r²SCAN+rVV10 with HSE06 band edges run on SrHfO3(001)/tetragonal BaTiO3(110) junction, lattice match 2 finished: Ev(SrHfO3) - Ev(BaTiO3) = -0.237 eV, Ec(SrHfO3) - Ec(BaTiO3) = 2.22 eV
r²SCAN+rVV10 with HSE06 band edges run on monolayer WSSe stacked on monolayer WSeS finished: Ec(WSSe) - Ec(WSeS) = 0.659 eV
r²SCAN+rVV10 run on SnSe2(0001) deposited on SrGd2O4(001) finished: W_sep = 0.458 J m⁻², shortest interatomic distance across the interface = 2.64 angstrom, interface dipole potential step ΔV = 0.465 eV
r²SCAN+rVV10 with HSE06 band edges run on Yb(110)/cubic ZnS(110) stack (remark: this method failed a lab check: a barrier's change between two metals on one substrate) finished: φBn = 0.956 eV, φBp = 2.45 eV
r²SCAN+rVV10 run on CuS2(100) deposited on NaCl(100) finished: shortest interatomic distance across the interface = 2.91 angstrom, interface dipole potential step ΔV = 0.228 eV
r²SCAN+rVV10 run on Al(111) deposited on CaF2(111) (remark: this method failed a lab check: work of separation) finished: W_sep = 0.350 J m⁻²
r²SCAN+rVV10 run on monolayer MoxW1−xSe2 (x = 0.5) stacked on monolayer PtS2 finished: interlayer binding energy = 16.2 meV/Å², separation between the two sheets = 3.46 angstrom, potential step due to the interface dipole = -0.103 eV
r²SCAN+rVV10 run on PbClF(001) deposited on BaSe(100) finished: W_sep = 0.376 J m⁻², shortest interatomic distance across the interface = 2.82 angstrom, interface dipole potential step ΔV = 1.21 eV